Computed values

compound  symmetry  functional  GH [GPa]  modulus of elasticity (Hill average) [GPa]  single-crystal elastic constant C11 [GPa]  single-crystal elastic constant C12 [GPa]  single-crystal elastic constant C13 [GPa]  single-crystal elastic constant C33 [GPa]
Ti₃W₂Al₁₁ intermetallic  P4mm  PET-MAD-S 1.6 (machine-learned potential)  57.40  148.1  154.1  129.6  68.67  217.5